K5PtAuO2 in P4/mmm, S substituting for O, 12.5% S by DFT-HSE06 → theoretical largest energy gap near the Fermi level 0.761 eV, theoretical E_gap (HOMO-LUMO) 0.761 eV